Simulation summary

Crystal & Symmetry & System & Functional & Remark & ΔE$_{sub}$ [eV] \\
\hline
MgNi$_{2}$Cu$_{3}$ & No. 191 & zinc-on-magnesium substitution, site fraction 1/6 & HSE06 hybrid DFT & doubtful: it includes the strain energy of another functional's geometry & 0.65 \\
NbTi5Si6 & Immm & Al substituting for Si (site 1 of 3), 1 in 12 & optB88-vdW & doubtful: it includes the strain energy of another functional's geometry & 0.00 \\
Hf$_{3}$Ti$_{2}$Se$_{10}$ & No. 164 & iodine-on-selenium substitution (site 3 of 5), site fraction 1/30 & r2SCAN+D3(BJ)-ATM & doubtful: it includes the strain energy of another functional's geometry & 0.56 \\
Sc6Ge2PS3 & P-1 & O substituting for S (site 1 of 2), 1 in 9 & HSE06 hybrid DFT & doubtful: it includes the strain energy of another functional's geometry & -0.21 \\
La3ZnN & R-3c & F substituting for N, 1 in 6 & DFT (PBEsol) & - & -2.23 \\
Ti$_{3}$Co$_{2}$ & No. 123 & nickel-on-cobalt substitution (13-fold site), site fraction 1/16 & DFT (PBEsol) & - & 0.07 \\
Y$_{2}$Pd$_{6}$B & No. 225 & zinc-on-palladium substitution, site fraction 1/24 & r2SCAN meta-GGA & - & 1.36 \\
MgY2Sn9 & P4/mmm & Hf substituting for Y, 1 in 4 & LAK & doubtful: it includes the strain energy of another functional's geometry & 2.12 \\